formula, symmetry, functional, zero-point shift of the gap [meV], shift of the gap at 300 K from the static crystal's [meV], change of the gap with temperature near 300 K [meV/K]
cubic perovskite RbMgF3, Pm-3m, "PBEsol's harmonic phonons, and in part a learned potential's expansion of a structure that it relaxed and DFT didn't", -762, -1074, -1.816